[r²SCAN] CuAsTe (100) [Pbcn]: workfunction = 4.4 eV
[r²SCAN] lambda-WFe2 (10-10): workfunction = 4.5 eV
[r²SCAN] Ti3CO2 (010) [Fddd]: workfunction = 2.5 eV
[r²SCAN] ZrTi3 (30-31) [P63/mmc]: workfunction = 3.8 eV
[r²SCAN] RhAl2 (111) [Fd-3m]: workfunction = 3.8 eV
[r²SCAN] La2Rh2Sn (101) [C2/c]: workfunction = 3.3 eV
[r²SCAN] Zr2MoIn (210) [Fm-3m]: workfunction = 3.9 eV
[GGA-PBEsol] full-Heusler Co2MnSn (311): workfunction = 4.2 eV
[r²SCAN] Zr2CuGe4 [Cmcm], (151) surface: workfunction = 4.3 eV
[r²SCAN] CuPS (010) [Pnma]: workfunction = 5.3 eV
[r²SCAN] Ti2CrRh (211) [Fm-3m]: workfunction = 3.8 eV
[r²SCAN] MoSi2-type FeAl2 (001): workfunction = 3.3 eV